Simulation summary

Ir (111), bare, tricarbonyl(trimethylenemethane)ruthenium adsorbed on a full inhibitor layer of aniline (bound by aniline → aniline*; 1.3 per nm²), cell footprint 1.59 nm² / r2SCAN+rVV10 / nearest-neighbor distance from the molecule's C to surface Ir 2.15 angstrom / precursor Ru height above the top non-hydrogen atom of the undisturbed layer 2.4 angstrom / net Bader charge of the adsorbed molecule -0.47 e